Calculated properties

ScKO2 (R-3m), p-type carriers | HSE06 + spin-orbit coupling | thermopower S with 1e+18 carriers/cm³ at 900 K 852 uV/K | thermopower S with 1e+19 carriers/cm³ at 900 K 654 uV/K | thermopower S with 1e+20 carriers/cm³ at 900 K 456 uV/K | thermopower S with 1e+21 carriers/cm³ at 900 K 265 uV/K
sodalite-type Al6Ca4O13, p-type carriers | HSE06 + spin-orbit coupling (remark: The holes are so heavy that they may hop rather than move in bands, which the calculation assumes) | thermopower S with 1e+18 carriers/cm³ at 900 K 1005 uV/K | thermopower S with 1e+19 carriers/cm³ at 900 K 808 uV/K | thermopower S with 1e+20 carriers/cm³ at 900 K 610 uV/K | thermopower S with 1e+21 carriers/cm³ at 900 K 414 uV/K
Zn2SrAs2 (P-3m1), p-type carriers | HSE06 + spin-orbit coupling | thermopower S with 1e+18 carriers/cm³ at 900 K 552 uV/K | thermopower S with 1e+19 carriers/cm³ at 900 K 369 uV/K | thermopower S with 1e+20 carriers/cm³ at 900 K 193 uV/K | thermopower S with 1e+21 carriers/cm³ at 900 K 80 uV/K
CsGa3 (I-4m2), holes | HSE06 + spin-orbit coupling | thermopower S with 1e+18 carriers/cm³ at 900 K 70 uV/K | thermopower S with 1e+19 carriers/cm³ at 900 K 200 uV/K | thermopower S with 1e+20 carriers/cm³ at 900 K 274 uV/K | thermopower S with 1e+21 carriers/cm³ at 900 K 99 uV/K